{"compound": "clean Ru(0001) surface", "system": "surface Ru atom (bonded to 9 Ru, and to Cl and Al of the adsorbate; level with the adsorbate-free surface's top heavy atom) beside reacted AlMeCl2 (split into CH3AlCl (on Ru) and Cl (on Ru)), adsorption density 0.99 nm⁻²", "method": "r2SCAN ΔSCF on r2SCAN+rVV10 geometries", "remark": "its lab check passed, but had no case like this; other products may be lower", "Ru 3d5/2 binding energy (referenced to the Fermi level, calibrated to one measured line) [eV]": 279.79, "Ru 3d5/2 CLS relative to the substrate component [eV]": -0.20, "Ru 3d5/2 BE shift from the substrate line (initial-state part only) [eV]": -0.15, "Ru 3d5/2 final-state shift vs. the substrate line [eV]": -0.05}
{"compound": "bare, unpassivated (110) RuAl", "system": "surface Ru atom (bonded to 6 Al and 4 Ru, and to C and Al of the adsorbate; 0.1 Å above the adsorbate-free surface's top heavy atom) beside reacted AlMe2(OiPr) (split into C4H10AlO (on Al and Ru) and CH3 (on Ru)), adsorption density 1.00 nm⁻²", "method": "RPBE ΔSCF on r2SCAN+rVV10 geometries", "remark": "its lab check passed, but had no case like this; its calibration, in a metal, may not carry over; other products may be lower", "Ru 3d5/2 binding energy (referenced to the Fermi level, calibrated to one measured line) [eV]": 278.91}